formula	system	method	remark	result
α-cristobalite SiO2(101) (4.9 single silanols per nm²) with adsorbed NF2	coverage 0.61 per nm², reacted: split into NOHF (with OH from the surface, unbound) and F (on Si), 1 F-N bond opened	r2SCAN+rVV10	this method missed its lab check; other products may be lower	reactive adsorption energy E_ads vs. gas-phase adsorbate (more negative = stronger binding) -1.47 eV
low-density a-InGaZnO4 (ρ = 5.24 g/cm³)	24 Ga atoms, pristine, quenched model 4	DFT-r2SCAN	not checked against measurements; a learned potential made the glass	average initial-state Ga 1s binding energy shift of the 22 atoms coordinated by 4 O, relative to the average over all Ga atoms 0.01 eV
vacuum-separated HfO2 (010) slab containing 6 cation layers and constructed from the monoclinic structure (space group P21/c)	1 O replaced by 2 F apiece on each surface per 26 Å² cell	r2SCAN on r2SCAN+rVV10 geometries	not checked against measurements	surface energy σ (mean of both faces, relative to the crystal and free HF and H2O at 0 K) 0.25 J/m^2; total energy referenced to the monoclinic (P21/c) bulk crystal and isolated HF and H2O at T = 0 K 69.2 meV per cation; ΔE_rxn per O exchanged for 2 F (clean-slab reference, HF consumed, H2O formed, negative if favored) -2.156 eV; magnitude of the vacuum-level offset between the two faces 0.00 eV
elementary step acac* + H2O* -> Hacac* + OH* on the Ru(0001) surface	Hacac: acetylacetone (enol), acac: acetylacetonate	r2SCAN+rVV10//rev-vdW-DF2	not checked against measurements	reaction energy for separately adsorbed reactants and products 0.05 eV
Mo(PhEt) adsorbed on Mo(110) precovered with 8.0 O per nm²	1.12 nm² cell, PhEt: ethylbenzene	rev-vdW-DF2	this method missed its lab check on clean surfaces	energy of formation from Mo(s), CH4(g) and H2(g) 6.94 eV